Computed values

Calculations on the complex formed by an Al substitutional on Ge and a Ga substitutional on Ge in rutile GeO₂ [#136] (charge 0, spin 1, about Cs symmetry, nucleus: Ge with 6 O at 1.83 to 1.95 Å, 1.95 Å from the atom with the most spin) with DD-PBE0 on HSE06 geometries yield a germanium-73 quadrupole coupling constant (QCC) of 21.2 MHz and a net spin within the atom's Voronoi cell of -0.008 electrons.